First-principles data

With HSE06 ΔSCF on r²SCAN+rVV10 geometries, we obtain for an I atom (bonded to Hf of the surface) of intact adsorbed SiI4 on hydroxylated monoclinic HfO2(-111), with 2.3 terminal OH and 2.3 bridging OH per nm² (coverage 0.76 per nm²) (remark: its lab check passed, but had no case like this; partly dissociated, with a bond stretched by over 18%; at best metastable, as a reacted form is lower) an I 3d5/2 binding energy (referenced to the vacuum level of the adsorbate-free surface, calibrated to one measured line) of 624.04 eV.

With r²SCAN+rVV10 with HSE06 band edges, we obtain for a Cd-for-Mo substitution in 2H-MoTe2 (P6_3/mmc) (remark: a charge may not be stable) a (0/+) CTL above the VBM of 0.33 eV, a (0/+) CTL below the CBM of 0.86 eV, a (2−/−) CTL above the VBM of 0.96 eV and a (2−/−) CTL below the CBM of 0.23 eV.

With r²SCAN+rVV10, we obtain for the reaction Sb(CH3)3(g) → Sb(CH3)2* + CH3* (dissociative adsorption; Sb(CH3)2 goes to the P atom and CH3 to the Ga atom) at two bonded surface atoms (bare Ga and bare P) on clean (110) surface of GaP (1.25 nm² supercell) (remark: charges from the smooth valence density) a total atomic charge from Bader analysis of the atoms that came from the gas, at the TS of 0.10 e and a summed Bader charge of the atoms from the gas phase in the adsorbed-product state of 0.00 e.

With G0W0@ωB97X-D3(BJ)//ωB97X-D3(BJ), we obtain for gaseous Mo(C2H4)(CO)2 (name: dicarbonyl(ethylene)molybdenum) (remark: not checked against measurements) a binding energy of occupied level 13, counted from the highest, with levels of like energy grouped of 19.4 eV, a binding energy of occupied level 14, counted from the highest, with levels of like energy grouped of 23.9 eV and a binding energy of occupied level 15, counted from the highest, with levels of like energy grouped of 33.1 eV.

Calculations on PH3 adsorbed on amorphous Ta2O5 with 4.7 OH per nm² (coverage 0.79 per nm², intact) with r²SCAN+rVV10 (remark: one small patch, and a learned potential made the glass; the surface is metastable, as it has a lower form) yield a shortest P_ads–Ta_surf bond distance of 2.87 Å and a maximum change in P–H bond length upon adsorption of -0.009 Å.

Calculations on the reaction SiH3CH3* → CH3* + SiH3* on Si-terminated PtSi(011) (axes b < a < c) precovered with 17.7 Pt per nm² (surface cell area 1.58 nm²) with RPBE//rev-vdW-DF2 (remark: only an estimate, as no saddle converged) yield an apparent activation barrier, referenced to the gas-phase reactant of 1.15 eV.

With HISS, we obtain for an As dangling bond (backed by one As, one Ga and one In) with added NH2 near the interface of Al2O3 on As-terminated In0.5Ga0.5As(001) (0.9 Å below the upper Al2O3/As-terminated In0.5Ga0.5As(001) interface (interface 1), in the In0.5Ga0.5As) (remark: one site in one model; the carrier is trapped on other atoms nearby; the site was built around H, so may be tight; a lower structure may be missing; the passivant also bonds to other atoms; its depth differs with its charge; not checked against measurements) a NH2-radical binding energy (bound if >0), q = 0 before and after binding of 2.85 eV and a binding energy (bound if positive) w.r.t. the free NH2 radical, p-type limit with EF at the VBM of In0.5Ga0.5As of 2.85 eV.

With r²SCAN+rVV10, we obtain for the band of the C-H stretch of CH bonded to two C and Ir (2 modes per cell) at the reacting site after the step Pt(MeCp)Me3 → Pt(MeCp)Me2* + Me* on clean (111) surface of iridium (cell area 1.0 nm²) (remark: not checked against measurements; other bonds also changed, which the equation doesn't show; the product may have lower forms) a surface-normal component of the infrared intensity per cell of 0.2 km/mol.